DFT-r2SCAN predicts that Nb2W2VC5 [P3m1] has an enthalpy of formation of -0.21 eV/atom. DFT-r2SCAN predicts that AlVO4 [P2/c] has an enthalpy of formation of -2.85 eV/atom. DFT-HSE06 predicts that HfZrPt2Se4Te4 [C2/m] (remark: doubtful: it includes the strain energy of another functional's geometry) has an enthalpy of formation of -0.71 eV/atom. DFT-PBEsol gives Rb2KTlCl4 [P2/m] an enthalpy of formation of -1.73 eV/atom. r²SCAN+rVV10 gives ScTlSSe [P-6m2] an enthalpy of formation of -1.57 eV/atom. SCAN gives GaSeBr [P21/m] (remark: doubtful: it includes the strain energy of another functional's geometry) an enthalpy of formation of -0.83 eV/atom. DFT-HSE06 predicts that InGa5B2N8 [R3m] has an enthalpy of formation of -0.29 eV/atom. DFT-HSE06 gives BaPtGa [P-6m2] (remark: doubtful: it includes the strain energy of another functional's geometry) an enthalpy of formation of -0.81 eV/atom. rVV10 predicts that Ga2PbBr6 [R3] has an enthalpy of formation of -1.06 eV/atom. PET-OMAD-S (machine-learned potential) gives CaAg5 [F-43m] an enthalpy of formation of -0.16 eV/atom. DFT (LDA) gives ZrRu2In [Fm-3m] an enthalpy of formation of -0.37 eV/atom. DFT (LDA) gives K6Cd3O [C2/m] an enthalpy of formation of -0.36 eV/atom. PET-MAD-S 1.6 (machine-learned potential) gives KNaAl2Po3Te [C2] an enthalpy of formation of -0.72 eV/atom. PET-OMat-S (machine-learned potential) predicts that Sc2Cd2C [R-3m] has an enthalpy of formation of -0.40 eV/atom. r²SCAN+rVV10 gives Ru4NiAu [P4/mmm] an enthalpy of formation of 0.21 eV/atom. rev-vdW-DF2 gives PbCdS2 [Amm2] an enthalpy of formation of -0.51 eV/atom. DFT-HSE06 predicts that Ba2AuAs [Fm-3m] has an enthalpy of formation of -1.04 eV/atom. DFT (LDA) predicts that Mn2OsSn [F-43m] (remark: doubtful) has an enthalpy of formation of 0.25 eV/atom. In the lab, GeS2 (phase not stated) shows a formation enthalpy of -125.4 kJ/mol (298 K). rev-vdW-DF2 gives GeS2 [P21] an enthalpy of formation of -0.33 eV/atom. DFT (LDA) predicts that YIr2B2C [I4/mmm] (remark: doubtful: it includes the strain energy of another functional's geometry) has an enthalpy of formation of -0.61 eV/atom. DFT-r2SCAN gives Mg2La2Au2Si3Ge [C2] an enthalpy of formation of -0.67 eV/atom. PET-MAD-S 1.6 (machine-learned potential) gives Al7P3As3Sb [R3m] an enthalpy of formation of -0.58 eV/atom. DFT-PBEsol gives Pd3Bi [Pmmn] an enthalpy of formation of -0.25 eV/atom. DFT-HSE06 predicts that BaMg2Au [R3m] (remark: doubtful: it includes the strain energy of another functional's geometry) has an enthalpy of formation of -0.38 eV/atom. DFT-HSE06 predicts that Ti3Mo2Ni [P4/mmm] has an enthalpy of formation of -0.14 eV/atom. TPSS predicts that HgZn4Se2Te3 [R3m] (remark: doubtful: it includes the strain energy of another functional's geometry) has an enthalpy of formation of -0.39 eV/atom. vdW-DF-C09 predicts that Cs2SnBrCl3I2 [Fmm2] has an enthalpy of formation of -1.74 eV/atom. DFT-r2SCAN predicts that InAl4PAs4 [R3m] has an enthalpy of formation of -0.58 eV/atom. DFT (LDA) gives BaCa2S3 [Immm] an enthalpy of formation of -2.37 eV/atom. WC predicts that ordered CdTe0.75S0.25 [P-43m] (remark: doubtful: it includes the strain energy of another functional's geometry) has an enthalpy of formation of -0.40 eV/atom. DFT-r2SCAN gives CdHg6S7 [R3m] an enthalpy of formation of -0.31 eV/atom. DFT (LDA) gives FeMn3Al4 [P4/mmm] (remark: doubtful: it includes the strain energy of another functional's geometry) an enthalpy of formation of -0.18 eV/atom.